The Au_i defect in corundum (alumina) (μ_i = μ_i(pure element) for every species) was studied in r²SCAN with HSE06 band edges (remark: a lower state may be missing; the guest may have taken a host atom's site; not checked against measurements), where its formation energy with Fermi level in mid gap equals 11.24 eV and its most stable charge with Fermi level in mid gap equals 1 e.
the gas-phase dissociative ionization e⁻ + BH2(OH2) → BH(OH2)⁺ + H + 2 e⁻ was studied in r²SCAN-D4//ωB97X-D3(BJ) (remark: not checked against measurements; the neutral has a lower form), where its thermochemical threshold energy at 0 K equals 10.39 eV.
a 5-layer stack of BN in Ab Ba Cb Ba Ab stacking (atomic planes listed from the bottom, A/B/C for anions and a/b/c for cations) was studied in optB86b-vdW (remark: not checked against measurements), where its spacing between the facing atomic planes of layers 1 and 2 (from the bottom) equals 3.275 Å, its spacing between the facing atomic planes of layers 2 and 3 (from the bottom) equals 3.248 Å, its spacing between the facing atomic planes of layers 3 and 4 (from the bottom) equals 3.248 Å and its spacing between the facing atomic planes of layers 4 and 5 (from the bottom) equals 3.275 Å.
Within r2SCAN meta-GGA, a Ga atom (bonded to 5 O at 1.89 to 2.01 Å) in low-density amorphous InGaZnO4 (5.53 g/cm³) (quenched structure 6, no defects) (remark: such values missed their lab check; a learned potential made the glass) is found to have a quadrupole coupling C_Q of ⁷¹Ga of -7.7 MHz and a field-gradient asymmetry η of 0.88.
A surface Ru atom (bonded to 9 Ru, and to 2 O of the adsorbate; 0.1 Å above the adsorbate-free surface's top heavy atom; one of 2 alike) beside reacted O3 (split into 3 × O (on Ru)) on bare Ru(0001) (coverage 0.99 per nm²) was studied in r²SCAN+rVV10 (remark: other products may be lower), where its shortest bond length Ru-Ru equals 2.62 Å, its longest bond length Ru-Ru equals 2.85 Å, its shortest bond length Ru-O (to the adsorbate) equals 2.01 Å and its longest bond length Ru-O (to the adsorbate) equals 2.03 Å.
orthorhombic LaPt (Cmcm) (J ⟂ [10-1] within the (101) surface plane, single crystal, Fuchs-Sondheimer-type diffuse surfaces with p = 0) was studied in r²SCAN + a Boltzmann size-effect model (remark: not checked against measurements; its bulk resistivity comes from a calculation that missed its lab check), where its thin-film resistivity at 295 K (5 nm thick) equals 43.2 μΩ cm, its thin-film resistivity at 295 K (10 nm thick) equals 33.7 μΩ cm and its thin-film resistivity at 295 K (20 nm thick) equals 29.0 μΩ cm.
Within r2SCAN meta-GGA, wurtzite AlN with Mg on 12.5% of the cation sites and Hf on 12.5% of the cation sites, with the dopants confined to every second basal plane (stress-free, Al36Mg6Hf6N48 cell) is found to have a static permittivity perpendicular to c (at fixed strain) of 8.78 and a static permittivity along c (at fixed strain) of 10.40.
AlN(10-10), with one OH on each top Al and one H on each top N, after adsorbing 2.2 HF per nm² (0.93 nm² supercell) was studied in r²SCAN+rVV10 (remark: a rebuilt layer, which a real surface needn't reach; from a provisional projection; the starting surface has a lower form), where its mean ICOHP of the intact back bonds to Al before the modification (lifted surface N bonded to 1 H of the added atoms) equals -5.42 eV and its mean ICOHP of the intact back bonds to Al after the modification (lifted surface N bonded to 1 H of the added atoms) equals -5.19 eV.
Within r2SCAN meta-GGA, a Si DB with two Si and one O nearest neighbours near the interface of Si(001)/SiO2/HfO2:Al (distance from interface 4 0.5 Å, within Si, underside (001) face adjoining SiO2) (remark: one site in one model; the same calculation in HSE06 failed its lab check) is found to have an effective correlation energy U (charge 0) of 0.83 eV.
the binding of the C4H4NO2⁻ anion to [Zn(H2O)6]²⁺ yielding [Zn(C4H4NO2)(H2O)5]⁺ + H2O in water (ligand, in any protonation state: succinimidate) was studied in PBE0-D3(BJ)/SMD//B3LYP-D4 with 12 explicit outer waters (remark: the same calculation in ωB97M-V/SMD missed its lab check; the method's mean absolute error on like measurements is 2.2 log units; a structure keeps a stray imaginary mode), where its log10 of the binding constant at 25 °C equals 5.6.
Within r2SCAN meta-GGA, cubic nickel monoaluminide (Pm-3m) is found to have a bulk modulus of 176 GPa. As measured, it has a bulk modulus of 166 GPa.
Within DFT-LDA, polar orthorhombic (Pca21) HfO2 with Ti on 12.5% of the cation sites (stress-free, one quasi-random Hf28Ti4O64 cell, lowest unconstrained path found for polarization reversal in 32 formula units) (remark: not checked against measurements; the saddle is unconfirmed) is found to have a switching barrier of 47.7 meV per formula unit.